Calculated properties

Formula & Case & Theory & Remark & Harmonic ΔG_ads at 200 °C, 10 Pa [eV] & Harmonic ΔG_ads at 300 °C, 10 Pa [eV] & Harmonic ΔG_ads at 400 °C, 10 Pa [eV] \\
\hline
SiHF3(ads) on NiSi2(111) with Si termination & - & r2SCAN+rVV10//rev-vdW-DF2 & the same calculation in rev-vdW-DF2 missed its lab check on binding energies & 0.87 & 1.08 & 1.29 \\
ZrI4 adsorbed on Si-terminated ZrSi2(021) (axes c < a < b) & - & r2SCAN+rVV10//rev-vdW-DF2 & the same calculation in rev-vdW-DF2 missed its lab check on binding energies; some starts fell apart, so it may be short-lived & -0.95 & -0.67 & -0.40 \\
Al(CH3)2Cl adsorbed on Mo(111) & - & optB88-vdW//rev-vdW-DF2 & the same calculation in rev-vdW-DF2 missed its lab check on binding energies & -1.72 & -1.42 & -1.14 \\
PF3 on the mixed aluminum/rhodium-terminated RhAl (110) surface & - & optB88-vdW//rev-vdW-DF2 & the same calculation in rev-vdW-DF2 missed its lab check on binding energies & -0.43 & -0.18 & 0.07 \\
SiCl3OH bound to the silicon-terminated (10-11) face of hexagonal-phase MoSi2 & - & optB88-vdW//rev-vdW-DF2 & the same calculation in rev-vdW-DF2 missed its lab check on binding energies & 0.61 & 0.86 & 1.11 \\
CH3F adsorbed on the (010) surface of NiSi with mixed Ni/Si termination (lattice parameters b < a < c) & - & r2SCAN+rVV10//rev-vdW-DF2 & the same calculation in rev-vdW-DF2 missed its lab check on binding energies & 0.70 & 0.89 & 1.07 \\
SiFI3 adsorbed on Ru/Si-terminated CsCl-type RuSi(110) & - & rev-vdW-DF2 & this method missed its lab check on binding energies; some starts fell apart, so it may be short-lived & 0.22 & 0.49 & 0.75 \\
Ni(dmap)2 adsorbed on Ni(111) & dmap: 1-dimethylamino-2-propoxide & optB88-vdW//rev-vdW-DF2 & the same calculation in rev-vdW-DF2 missed its lab check on binding energies & -1.16 & -0.87 & -0.59 \\
AlH2(CH3) on the mixed aluminum/scandium-terminated Al3Sc (111) surface & - & optB88-vdW//rev-vdW-DF2 & the same calculation in rev-vdW-DF2 missed its lab check on binding energies; some starts fell apart, so it may be short-lived & -0.66 & -0.41 & -0.16 \\
CuCl adsorbed on Al-terminated θ-CuAl2(001) & - & optB88-vdW//rev-vdW-DF2 & the same calculation in rev-vdW-DF2 missed its lab check on binding energies; some starts fell apart, so it may be short-lived & -2.14 & -1.90 & -1.66 \\
TiI4 on Si-terminated C54-TiSi2(111) & - & optB88-vdW//rev-vdW-DF2 & the same calculation in rev-vdW-DF2 missed its lab check on binding energies; some starts fell apart, so it may be short-lived & -0.07 & 0.20 & 0.47 \\
AlH2Cl(ads) on Al3Ta(110) with Al termination & - & rev-vdW-DF2 & this method missed its lab check on binding energies & -0.80 & -0.54 & -0.28 \\
CH3CH2CHCH2 adsorbed on Ru(10-15) & - & r2SCAN+rVV10//rev-vdW-DF2 & the same calculation in rev-vdW-DF2 missed its lab check on binding energies & -1.04 & -0.76 & -0.49 \\
SiF4 adspecies on the Si termination of tetragonal WSi2(112) & - & r2SCAN+rVV10//rev-vdW-DF2 & the same calculation in rev-vdW-DF2 missed its lab check on binding energies & 0.81 & 1.02 & 1.22 \\
Al(CH3)2F adsorbed on Al/Co-terminated CoAl(110) & - & r2SCAN+rVV10//rev-vdW-DF2 & the same calculation in rev-vdW-DF2 missed its lab check on binding energies; some starts fell apart, so it may be short-lived; the slab's lower magnetic state isn't used & -0.06 & 0.21 & 0.47 \\
Ir(211) with adsorbed IrF6 & - & rev-vdW-DF2 & this method missed its lab check on binding energies; some starts fell apart, so it may be short-lived & -1.67 & -1.42 & -1.18 \\
Cu(111) with adsorbed CH3CH2CH3 & - & r2SCAN+rVV10//rev-vdW-DF2 & the same calculation in rev-vdW-DF2 missed its lab check on binding energies & 0.65 & 0.86 & 1.07 \\
Al(CH3)BrCl(ads) on Al3Ti(110) with Al termination & - & RPBE//rev-vdW-DF2 & the same calculation in rev-vdW-DF2 missed its lab check on binding energies & 0.37 & 0.63 & 0.90 \\
WI3 adsorbed on W(110) & - & r2SCAN+rVV10//rev-vdW-DF2 & the same calculation in rev-vdW-DF2 missed its lab check on binding energies; a bond is so stretched that an adsorbate may be little more than its pieces; some starts fell apart, so it may be short-lived & -6.20 & -5.90 & -5.60 \\
SiClI3 on Si-terminated RhSi(011) (MnP prototype, axes b < a < c) & - & optB88-vdW//rev-vdW-DF2 & the same calculation in rev-vdW-DF2 missed its lab check on binding energies; some starts fell apart, so it may be short-lived & 0.27 & 0.53 & 0.79 \\
Ti(N(CH3)2)4 adsorbed on Al-terminated γ-TiAl(110) & - & rev-vdW-DF2 & this method missed its lab check on binding energies & 0.28 & 0.66 & 1.02 \\
Zn(C2H5)(acac) surface species on the (0001) facet of Co & acac: acetylacetonate & optB88-vdW//rev-vdW-DF2 & the same calculation in rev-vdW-DF2 missed its lab check on binding energies; a bond is so stretched that an adsorbate may be little more than its pieces; some starts fell apart, so it may be short-lived & -0.26 & 0.04 & 0.35 \\
AlClI2 on the mixed aluminum/iridium-terminated IrAl (110) surface & - & rev-vdW-DF2 & this method missed its lab check on binding energies & -1.85 & -1.58 & -1.31 \\
I/HfSi(210) (adatom, Si-terminated surface, b < c < a) & - & optB88-vdW//rev-vdW-DF2 & the same calculation in rev-vdW-DF2 missed its lab check on binding energies & -1.99 & -1.79 & -1.59 \\
Al(acetylacetonato)(CH3)2 on a (111)-oriented Rh substrate & acac: acetylacetonate & rev-vdW-DF2 & this method missed its lab check on binding energies; a bond is so stretched that an adsorbate may be little more than its pieces; some starts fell apart, so it may be short-lived & -0.60 & -0.26 & 0.08 \\
H2O(ads) on NbSi2(10-12) with Si termination & - & optB88-vdW//rev-vdW-DF2 & the same calculation in rev-vdW-DF2 missed its lab check on binding energies & 0.59 & 0.80 & 1.00 \\
atomic Cl adsorbed on Sc/Si-terminated ScSi(010) (axes c < a < b) & - & r2SCAN+rVV10//rev-vdW-DF2 & the same calculation in rev-vdW-DF2 missed its lab check on binding energies; the program warned about an electronic state & -3.98 & -3.78 & -3.57 \\
AlCl adsorbed on Al/Ni-terminated NiAl(110) & - & RPBE//rev-vdW-DF2 & the same calculation in rev-vdW-DF2 missed its lab check on binding energies & -0.84 & -0.60 & -0.37 \\
CH3C(CH2)OH(ads) on CoSi2(111) with Si termination & - & r2SCAN+rVV10//rev-vdW-DF2 & the same calculation in rev-vdW-DF2 missed its lab check on binding energies & 0.24 & 0.49 & 0.74 \\
AlH(CH3)F adsorbed on Al-terminated RuAl(100) & - & RPBE//rev-vdW-DF2 & the same calculation in rev-vdW-DF2 missed its lab check on binding energies & -0.35 & -0.07 & 0.21 \\